Simulation summary

r²SCAN with HSE06's shift run on melt-quenched amorphous Si0.54Mg0.46O0.8N0.49 (remark: a learned potential made the glass) finished: calculated Tauc gap = 5.13 eV, refractive index at 633 nm = 1.767
r2SCAN run on melt-quenched amorphous (SiO2)0.895(Ta2O5)0.105 (remark: a learned potential made the glass) finished: formation energy = -2.915 eV/atom
r2SCAN run on amorphous Ti60Ca40 (remark: a learned potential made the glass) finished: density = 2.726 g/cm³, mean coordination = 11.9, mean bond length = 3.307 Å, formation energy = 0.269 eV/atom
r²SCAN+rVV10 run on melt-quenched amorphous (La2O3)0.818(HfO2)0.182 (remark: a learned potential made the glass) finished: density = 6.528 g/cm³, Young's modulus = 80.7 GPa, mean coordination of the cations = 6.34, mean bond length = 2.421 Å, formation energy = -3.68 eV/atom
HSE06 run on melt-quenched amorphous (SiO2)0.75(La2O3)0.188(Al2O3)0.063 (remark: a learned potential made the glass) finished: calculated gap with tail states = 5.77 eV
r2SCAN run on amorphous Ge26Te50Se24 (remark: a learned potential made the glass) finished: static dielectric constant = 18.8
r2SCAN run on a-Zr64Si36 (at.%) (remark: a learned potential made the glass) finished: density = 5.747 g/cm³, mean coordination = 11.8, mean bond length = 3.045 Å, formation energy = -0.581 eV/atom
r2SCAN run on a-Si0.43La0.24Nb0.19Al0.14O1.905 (remark: a learned potential made the glass) finished: static dielectric constant = 12.1
r2SCAN run on melt-quenched amorphous Zr0.83La0.17O1.77N0.09 (remark: a learned potential made the glass) finished: static dielectric constant = 25.5
r²SCAN with HSE06's shift run on melt-quenched amorphous Ge23Te27S50 (at.%) (remark: a learned potential made the glass) finished: refractive index at 1550 nm = 2.611
r²SCAN with HSE06's shift run on melt-quenched amorphous Ge16Sb9Se45S30 (at.%) (remark: a learned potential made the glass) finished: refractive index at 1550 nm = 2.449
r2SCAN run on melt-quenched amorphous (B2O3)0.274(SiO2)0.408(BaO)0.318 (remark: a learned potential made the glass) finished: static dielectric constant = 7.09
r²SCAN with HSE06's shift run on melt-quenched amorphous (SiO2)0.809(B2O3)0.124(MgO)0.067 (remark: a learned potential made the glass) finished: calculated Tauc gap = 7.87 eV, refractive index at 633 nm = 1.472
r²SCAN with HSE06's shift run on amorphous La71Ba20Hf9 oxide (remark: a learned potential made the glass) finished: calculated Tauc gap = 4.65 eV, refractive index at 633 nm = 2.040
r2SCAN run on amorphous Zr53B25Cu22 (remark: a learned potential made the glass) finished: density = 6.617 g/cm³, mean coordination = 11.4, mean bond length = 2.825 Å, formation energy = -0.200 eV/atom
r²SCAN with HSE06's shift run on melt-quenched amorphous As31Se69 (at.%) (remark: a learned potential made the glass) finished: refractive index at 1550 nm = 2.814
r2SCAN run on melt-quenched amorphous Si0.76Zr0.24O1.33N0.44 (remark: a learned potential made the glass) finished: static dielectric constant = 7.74
r²SCAN+rVV10 run on melt-quenched amorphous Sb41Se23S36 (at.%) (remark: a learned potential made the glass) finished: density = 4.553 g/cm³, Young's modulus = 20.1 GPa, mean coordination = 2.52, mean bond length = 2.558 Å, formation energy = -0.198 eV/atom
r²SCAN with HSE06's shift run on melt-quenched amorphous Si0.4B0.36Al0.24O1.03N0.44 (remark: a learned potential made the glass) finished: calculated Tauc gap = 5.46 eV, refractive index at 633 nm = 1.676
r²SCAN with HSE06's shift run on amorphous Ga₀.₅₂Al₀.₂₆Zn₀.₁₆In₀.₀₆Ox (remark: a learned potential made the glass) finished: refractive index at 633 nm = 1.841
r2SCAN run on amorphous Si68Y20B12 oxynitride with 60% N (remark: a learned potential made the glass) finished: static dielectric constant = 9.06
r²SCAN with HSE06's shift run on melt-quenched amorphous Ge18Si18Te64 (at.%) (remark: a learned potential made the glass; this method failed a lab check: Tauc gap, between like materials) finished: calculated Tauc gap = 0.695 eV
r²SCAN with HSE06's shift run on melt-quenched amorphous Ge17Sb44S39 (at.%) (remark: a learned potential made the glass; this method failed a lab check: Tauc gap, between like materials) finished: calculated Tauc gap = 0.674 eV
HSE06 run on amorphous Ge35As24Se41 (remark: a learned potential made the glass) finished: calculated gap without tail states = 1.76 eV
r2SCAN run on melt-quenched amorphous Zr48Pd18Ti9N25 (at.%) (remark: a learned potential made the glass) finished: density = 7.129 g/cm³, mean coordination = 10.6, mean bond length = 2.856 Å, formation energy = -1.01 eV/atom
r²SCAN with HSE06's shift run on melt-quenched amorphous Si0.71Al0.23B0.06O1.13N0.48 (remark: a learned potential made the glass) finished: calculated Tauc gap = 5.61 eV, refractive index at 633 nm = 1.678
r²SCAN+rVV10 run on melt-quenched amorphous (Ta2O5)0.311(Nb2O5)0.246(ZrO2)0.361(Y2O3)0.082 (remark: a learned potential made the glass) finished: density = 5.945 g/cm³, Young's modulus = 91.9 GPa, mean coordination of the cations = 5.89, mean bond length = 2.044 Å, formation energy = -3.17 eV/atom
r²SCAN with HSE06's shift run on amorphous Sb56Si13Te31 (remark: a learned potential made the glass) finished: refractive index at 1550 nm = 5.151
r²SCAN+rVV10 run on melt-quenched amorphous Ge15Sb22Te50Se13 (at.%) (remark: a learned potential made the glass) finished: density = 5.548 g/cm³, Young's modulus = 21.8 GPa, mean coordination = 2.67, mean bond length = 2.748 Å, formation energy = -0.0249 eV/atom
r²SCAN with HSE06's shift run on melt-quenched amorphous (SiO2)0.715(Al2O3)0.212(ZnO)0.073 (remark: a learned potential made the glass) finished: calculated Tauc gap = 5.77 eV, refractive index at 633 nm = 1.560
HSE06 run on amorphous Al54Y36Si10 oxide (remark: a learned potential made the glass) finished: calculated gap with tail states = 5.39 eV
r²SCAN+rVV10 run on melt-quenched amorphous In11Se89 (at.%) (remark: a learned potential made the glass) finished: density = 4.553 g/cm³, mean coordination = 2.42, mean bond length = 2.489 Å, formation energy = -0.0696 eV/atom